Calculated properties

[PBE+D3(BJ)] AuSbSSe [R3m]: ρ_calc = 8.164 g cm⁻³, average nearest-neighbor distance = 2.670 Å, lattice parameter a = 3.779 Å, unit-cell parameter c = 21.20 Å, average Sb-site bond length (4 nearest neighbors) = 2.813 Å
[r2SCAN] BaSrSnTiO6 [Pmmm]: ρ_calc = 6.186 g cm⁻³, average nearest-neighbor distance = 2.155 Å, lattice parameter a = 4.037 Å, lattice parameter b = 5.684 Å, unit-cell parameter c = 5.703 Å, average Sn-site bond length (6 nearest neighbors) = 2.047 Å
[PBEsol] Sn2Pb3CGe4 [R3m, #160]: ρ_calc = 6.962 g cm⁻³, average nearest-neighbor distance = 2.551 Å, lattice parameter a = 4.258 Å, unit-cell parameter c = 52.93 Å, average Pb-site bond length (4 nearest neighbors) = 2.655 Å
[PBE] LiAgFe2O4 [P2/m, #10]: ρ_calc = 4.925 g cm⁻³, average nearest-neighbor distance = 1.975 Å, lattice parameter a = 5.318 Å, lattice parameter b = 3.059 Å, unit-cell parameter c = 6.291 Å, β (conventional cell) = 106.9 degrees